We ran r²SCAN on LiSr2PtN2 (Pmmm) and found that its unscreened plasma frequency is 3.77 eV, its root-mean-square Fermi velocity is 8.18 ×10⁵ m/s, its resistivity–mean free path product (ρλ) is 28.3 ×10⁻¹⁶ Ω m², its minimum plasma energy ħω_p is 0.45 eV, its ħω_p (max) is 6.47 eV and its best-axis ρλ is 9.59 ×10⁻¹⁶ Ω m².
When tetragonal Au4GeSr5 (#123) is calculated with r²SCAN, the ρ × λ (worst axis) is 36.1 ×10⁻¹⁶ Ω m².
We ran r²SCAN on MoNi12Al3 (P4/mmm) and found that its site-projected magnetic moment of Mo is -0.03 μ_B.
When monoclinic La2Sn2Zn (#12) is calculated with r²SCAN, the La 5d orbital occupancy per atom is 2.3, the occupied La 5d band centre relative to EF is -1.90 eV, the La 4f orbital occupancy per atom is 0.1, the occupied La 4f band centre relative to EF is -1.42 eV, the Zn 3d orbital occupancy per atom is 9.9 and the occupied Zn 3d band centre relative to EF is -7.46 eV.
When trigonal Cl6RbSnV (#149) is calculated with r2SCAN+U+rVV10, the electron density-of-states effective mass is 4.5 m_e, the NC (300 K) is 2.4e+20 cm^-3, the energy offset of the next same-spin conduction band is 1.53 eV, the separation between the spin-up and spin-down conduction band minima is 1.47 eV, the hole effective mass mh* is 2.4 m_e and the valence band DOS mass is 2.8 m_e.
We ran r²SCAN on cubic GaSiV6 (#200) and found that its vanadium 3d density of states at the Fermi energy per eV per vanadium atom is 1.18, its gallium 4s density of states at the Fermi energy per eV per gallium atom is 0.018, its gallium 4p density of states at the Fermi energy per eV per gallium atom is 0.25 and its silicon 3p density of states at the Fermi energy per eV per silicon atom is 0.18.
When monoclinic As4Fe2Pd2Ti3 (#6) is calculated with r²SCAN, the ρ × λ (worst axis) is 107 ×10⁻¹⁶ Ω m² and the spin polarization P of the electric current is -37 %.
When La3Ga5SiO14 (P3) is calculated with r2SCAN+SOC, the SOC-corrected r2SCAN band gap is 4.48 eV.